At the ωB97X-D3(BJ) level, the protonolysis reaction RuF5 + CH3CH(CH3)OH → Ru(CH3CH(CH3)O)F4 + HF in the gas phase shows a R_Ru–F (reacting bond in reactant 1) of 1.83 Å, a Mayer bond order (MBO) of the reactive Ru–F bond in the first reactant of 0.89, a Hirshfeld charge of Ru in the first reactant of 1.02 e, a H–O bond length (reacting bond, second reactant) of 0.96 Å and a MBO(H–O) for the reacting bond in the second reactant of 0.98.